First-principles data

GGA-PBEsol predicts that IrCu3 (C2/m) ((001) in-plane biaxial strain of -1%) has an atomic volume of 12 Å3/atom.